Calculated properties

| Compound | System | Theory | Remark | Result |
|---|---|---|---|---|
| rutile TiO2 with 1 Mg_Ti and 1 V_O per 8-f.u. cell | lowest-energy configuration found, (110) film epitaxially strained to MoO2, space group P1, axes of the ideal rutile cell with a ≤ b | r2SCAN+rVV10 | not checked against measurements; for one orientation of the dopants; the cell is polar, so this may be a frozen ferroelectric's response; undoped rutile TiO2 comes out much too soft; includes local shifts around the defects | ionic polarization from formal charges 12.6 μC/cm² |
| gas-phase reaction WFCl5 → WCl5 + F | - | PBE0-D3(BJ) | spin-orbit coupling is treated only roughly | bond dissociation enthalpy at 298 K 359.2 kJ/mol; reaction entropy at 298 K and 1 bar 147 J/(mol K) |
| a-Al2O3 with an OH site density of 7.2 sites/nm² | reaction O-[C3H9Si]* + MoCp2H2 → O-MoH(C5H5)2* + [C3H9Si]H (MoCp2H2 = bis(cyclopentadienyl)dihydridomolybdenum) at a full inhibitor layer of (dimethylamino)trimethylsilane (bound by SiMe3(NMe2) + H* → SiC3H9* + C2H7N; 2.7 per nm²), 1.11 nm² supercell | optB88-vdW//r2SCAN+rVV10 | not checked against measurements; one patch of a glass that a learned potential made; the slab has a lower form | reaction energy (from the separated reactants to the adsorbed products) 0.75 eV; reaction energy (from the separated reactants to the separated products) 1.27 eV |
| amorphous Si3N4 with 4.3 NH2 and 4.3 NH per 100 Å² of surface | reaction Ru(tmm)(CO)3 → Ru(tmm)(CO)2* + CO (Ru(tmm)(CO)3 = tricarbonyl(trimethylenemethane)ruthenium) at a full inhibitor layer of HCOOH (bound by HCOOH + NH2* → CHO2* + NH3; 4.3 per nm²), less one molecule per cell,, 1.16 nm² supercell | HSE06-D3(BJ)//r2SCAN+rVV10 | not checked against measurements; its edge-sharing tetrahedra may be unusually reactive; one patch of a glass that a learned potential made; the slab has a lower form | reaction energy (from the separated reactants to the adsorbed products) 0.47 eV |
| a-SiO2 with an OH site density of 4.1 sites/nm² | bis(tert-butylimido)bis(dimethylamido)molybdenum adsorbed, 1.45 nm² supercell | rev-vdW-DF2//r2SCAN+rVV10 | not checked against measurements; one patch of a glass that a learned potential made; the slab has a lower form | molecular adsorption energy (negative if bound) -1.24 eV |
| gas-phase dissociative ionization e⁻ + CrMe → Cr⁺ + CH3 + 2 e⁻ | - | B2GP-PLYP-D3(BJ)//ωB97X-D3(BJ) | not checked against measurements | thermochemical threshold energy at 0 K 8.65 eV |
| one Sb atom on free-standing monolayer h-BN with a divacancy | where it lands | r2SCAN+rVV10 | - | Bader charge of Sb 1.05 e; Hirshfeld moment of Sb 0.23 μB; net spin moment 1 μB; shortest Sb-N distance 2.10 Å; shortest Sb-B distance 2.37 Å |
| bare Mo(110) surface | Mo(CO)6 adsorbed on a full inhibitor layer of pyrrole (bound by pyrrole → C4H4N* + ½ H2; 4.6 per nm²), less one molecule per cell,, 1.54 nm² supercell | rev-vdW-DF2//r2SCAN+rVV10 | not checked against measurements | molecular adsorption energy (negative if bound) -0.35 eV |
| H3O⁺-assisted HF attack on SiH2(NH2)–NHSiH3 (molecular model of hydrogen-rich SiN_x or polysilazane) in water with cleavage of the Si–N bond | 1 M pre-complexed etchant, +3 explicit H2O, associative route | r2SCAN-D4/SMD//B3LYP-D4 | this method missed its lab check; probably overstates the barrier, as another protonated group would leave first; ωB97M-V's Si-N barriers are far below those from measured etch rates | Gibbs energy barrier at 25 °C (largest rise from the reactants or any minimum reached first) 21.9 kJ/mol; log10 of the Eyring rate per bond in s⁻¹ (25 °C, 1 mol/L of preassociated etchant) 9.0 |
| V_O in a-In-Ga-O (In:Ga = 3:1) | sample-averaged, E_F = CBM, ½O2 reference | HSE06 (relaxed in HSE06) | a learned potential made the glass; not checked against measurements | formation energy at the most stable site (charge +2) 1.34 eV; formation energy at the most stable site (charge 0) 2.29 eV |
| reaction BOCH(CH2N(CH3)2)(CH3)* → dmap* + B* on Cu(111) | dmap: 1-dimethylamino-2-propoxide | rev-vdW-DF2 | this method missed its lab check | activation barrier from the adsorbed reactant 2.73 eV |
| Re(0001) with 1.0 F per nm² on its terrace | etch step *ReF2 + *F → ReF3(g) (the Re is an adatom, and takes F from the terrace), 1.05 nm² cell | r2SCAN+rVV10 | the open-shell product is less sure | zero-point correction to the reaction energy (to the separated products) -0.01 eV |